Simulation summary

SbPS3 (#31) by TM (remark: doubtful: it includes the strain energy of another functional's geometry) => mixing enthalpy with respect to Pnma Sb2S3 and Pnma P2S3 49.40 meV per atom